Compound & Case & Functional & Remark & Result \\
\hline
threefold-coordinated N with a dangling bond (bonded to two Ga and one Al) near Si3N4/Al0.25Ga0.75N interfaces on polar Al0.25Ga0.75N faces & 1.0 Å inside Al0.25Ga0.75N from interface 2 between its (000-1) N face and Si3N4, Fermi level at the Al0.25Ga0.75N valence band maximum, H2 molecule as reference & HISS & one site in one model; a nearby site is lower; a lower state of another sort isn't counted; not checked against measurements & defect formation energy with the hydrogen-passivated site as the starting structure, charge 0 2.08 eV \\
near-interface C dangling bond with three Si back-bonds at SiO2 on both polar faces of 4H-SiC, in model 4 & 1.0 Å into the 4H-SiC from interface 2, the C face, (000-1), of 4H-SiC against SiO2, Fermi level at the VBM of 4H-SiC, against H2 molecules & HISS & one site in one model; not checked against measurements & defect formation energy with the hydrogen-passivated site as the starting structure, charge +1 2.36 eV; defect formation energy with the hydrogen-passivated site as the starting structure, charge 0 2.19 eV; defect formation energy with the hydrogen-passivated site as the starting structure, charge -1 4.29 eV \\
Si dangling bond back-bonded to two Si and one O near the HfSiO4/Si(001) interface & 0.6 Å into the Si from interface 2, the lower (001) face of Si against HfSiO4, Fermi level at the VBM of Si, against H2 molecules & r²SCAN & one site in one model; not checked against measurements & defect formation energy with the hydrogen-passivated site as the starting structure, charge +1 1.08 eV; defect formation energy with the hydrogen-passivated site as the starting structure, charge 0 1.17 eV \\
dangling bond on an N atom bonded to two Si, near the Si3N4–Si(111) interface & 0.8 Å into the a-Si3N4 layer from interface 1, EF at EV(Si), reference: H2 molecules & HSE06 & one site in one model; a nearby site is lower; a lower state of another sort isn't counted; not checked against measurements & defect formation energy with the hydrogen-passivated site as the starting structure, charge +1 3.00 eV \\
O dangling bond (backed by one Ge) near the interface of GeO2 on Ge(001) & 5.0 Å into the a-GeO2 layer from interface 2, EF at EV(Ge), reference: H2 molecules & HISS & one site in one model; not checked against measurements & defect formation energy with the hydrogen-passivated site as the starting structure, charge 0 3.18 eV; defect formation energy with the hydrogen-passivated site as the starting structure, charge -1 3.41 eV \\
As dangling bond with one As, one Ga and one In back-bond near the Al2O3/As-terminated In0.5Ga0.5As(001) interface & 1.3 Å into the In0.5Ga0.5As from interface 2, the lower As-terminated (001) face of In0.5Ga0.5As against Al2O3, Fermi level at the VBM of In0.5Ga0.5As, against H2 molecules & HSE06 & one site in one model; the defect moves or rebonds away from this site; not checked against measurements & defect formation energy with the hydrogen-passivated site as the starting structure, charge +1 0.70 eV \\
an O dangling bond (backed by two Hf) near the interface of amorphous HfO2 on monolayer WS2 & 1.2 Å into the amorphous HfO2 from interface 1, Fermi level at the VBM of monolayer WS2, against H2 molecules & HISS & one site in one model; not checked against measurements & defect formation energy with the hydrogen-passivated site as the starting structure, charge +1 2.91 eV; defect formation energy with the hydrogen-passivated site as the starting structure, charge 0 3.05 eV; defect formation energy with the hydrogen-passivated site as the starting structure, charge -1 2.78 eV \\
near-interface O dangling bond bonded to two Hf for a-HfO2 on 1L-WSe2 & 1.5 Å into the amorphous HfO2 from interface 1, Fermi level at the VBM of monolayer WSe2, against H2 molecules & HSE06+D3(BJ) & one site in one model; not checked against measurements & defect formation energy with the hydrogen-passivated site as the starting structure, charge -1 1.72 eV \\
O dangling bond (backed by one Si) near the interface of SiO2 on Si(001) under 1.5% biaxial compression & 5.4 Å into the a-SiO2 layer from interface 1, EF at EV(Si), reference: H2 molecules & HISS & one site in one model; a nearby site is lower; a lower state of another sort isn't counted; not checked against measurements & defect formation energy with the hydrogen-passivated site as the starting structure, charge -1 3.28 eV \\
O dangling bond on an O with a single Al neighbor near the interface of amorphous Al2O3 on single-layer MoS2 & 0.3 Å into the amorphous Al2O3 from interface 2, Fermi level at the VBM of monolayer MoS2, against H2 molecules & r2SCAN+rVV10 & one site in one model; includes a wider rearrangement of the stack; the carrier is trapped on other atoms nearby; not converged with the cell's size; not checked against measurements & defect formation energy with the hydrogen-passivated site as the starting structure, charge 0 2.53 eV \\
Si3≡C• dangling bond near the Al2O3/4H-SiC(0001) interface & 1.1 Å into the 4H-SiC from interface 2, the C face, (000-1), of 4H-SiC against Al2O3, Fermi level at the VBM of 4H-SiC, against H2 molecules & r²SCAN & one site in one model; not checked against measurements & defect formation energy with the hydrogen-passivated site as the starting structure, charge 0 1.82 eV; defect formation energy with the hydrogen-passivated site as the starting structure, charge -1 2.76 eV \\
Ge dangling bond backed by two Si and one Ge near the interface of SiO2 on relaxed Si0.25Ge0.75(001) & 0.9 Å into the Si0.25Ge0.75 from interface 1, Fermi level at the VBM of Si0.25Ge0.75, against H2 molecules & HSE06 & one site in one model; not checked against measurements & defect formation energy with the hydrogen-passivated site as the starting structure, charge +1 1.42 eV; defect formation energy with the hydrogen-passivated site as the starting structure, charge 0 0.99 eV; defect formation energy with the hydrogen-passivated site as the starting structure, charge -1 1.20 eV \\